Computed values

mBEEF run on MnV2Mo (space group Immm, #71) (remark: doubtful: it includes the strain energy of another functional's geometry) finished: heat of formation = -0.1 eV atom⁻¹